Computed values

Cs2Cu6S2TeSe (Cm)
functional: HSE06
remark: doubtful: it relaxed to a cell whose proportions differ from the given one's by over 8%
energy relative to the composition-weighted average of CsCu3SSe and CsCu3STe in their P3m1 forms: 1.851 meV atom⁻¹